crystal & case & method & remark & initial-state O 1s core-level shift (CLS) from the mean O binding energy in the defect-free film [eV] & initial-state ΔBE(O 1s) vs. the same atom without the defect [eV] \\
\hline
amorphous In-Ga-Zn oxide (In:Ga:Zn = 2:1:3) & O atom (bonded to 1 In, 1 Ga and 1 Zn; 3.98 Å from the defect) at interstitial H (charge +1; as a hydroxyl; nearest metals Zn at 2.4 Å, In at 2.7 Å, In at 2.7 Å, Zn at 2.9 Å and Zn at 3.0 Å) & r2SCAN & not checked against measurements; a learned potential made the glass; without the cell's charged background, about 0.2 eV higher per unit of positive charge; with the core hole its sign may differ & 0.10 & 0.04 \\